Calculated properties

## AgCuSe2 (#138), (112) slab
r²SCAN results
remark: perhaps lowered by a distortion
surface energy σ: 0.22 J/m²

## TiNiSi-type LaPtSn (Pnma), (010) surface
r2SCAN+rVV10 results
surface energy σ: 1.23 J/m²

## Sc3HfSi8 (#25), (101) slab
r²SCAN results
surface energy σ: 1.50 J/m²

## Cu2GeTeSe2 (#44), (011) slab
r2SCAN+rVV10 results
surface energy σ: 0.52 J/m²

## WPt2 (Immm), (001) surface
r²SCAN results
surface energy σ: 2.53 J/m²

## alpha-scandium, (0001) slab
r2SCAN+rVV10 results
surface energy σ: 1.42 J/m²

## LaPtAl3 (#107), (101) slab
r²SCAN results
surface energy σ: 1.47 J/m²

## Zn18IrW17N36 (#1), (11-1) slab
r²SCAN results
surface energy σ: 1.84 J/m²

## HfZr4N5 (#87), (310) slab
r²SCAN results
surface energy σ: 1.58 J/m²

## AgIn3Sb2Te2 (Cmm2), (110) surface
r2SCAN+rVV10 results
surface energy σ: 0.53 J/m²

## Y2Ge (#189), (11-20) slab
GGA-PBEsol results
surface energy σ: 1.15 J/m²

## hR24-tungsten triboride (#166), (11-23) slab
r2SCAN+rVV10 results
surface energy σ: 3.32 J/m²

## Mg7Cd24BeTe32 (#42), (010) slab
r²SCAN results
surface energy σ: 0.29 J/m²

## RbVN2 (#122), (101) slab
r2SCAN+rVV10 results
remark: may be polar
surface energy σ: 1.36 J/m²

## Sr5Ga6O14 (#14), (010) slab
r²SCAN results
surface energy σ: 1.02 J/m²

## BaPt (#194), (10-12) slab
r2SCAN+rVV10 results
surface energy σ: 0.87 J/m²

## ThFe4Al8 (#139), (211) slab
r²SCAN results
surface energy σ: 1.84 J/m²

## In2TeS4 (#132), (001) slab
r²SCAN results
surface energy σ: 0.22 J/m²

## Nb3C2 (#12), (010) slab
r²SCAN results
surface energy σ: 2.08 J/m²

## AsSe2 (#5), (001) slab
r2SCAN+rVV10 results
surface energy σ: 0.16 J/m²

## Fe8Ga (R-3), (10-11) surface
r²SCAN results
surface energy σ: 2.35 J/m²

## CrAs (chromium arsenide) (#194), (20-21) slab
r²SCAN results
surface energy σ: 1.48 J/m²

## Zn16SbSe15 (#8), (041) slab
GGA-PBEsol results
surface energy σ: 0.36 J/m²

## HfPdAu2 (#59), (001) slab
r²SCAN results
surface energy σ: 1.46 J/m²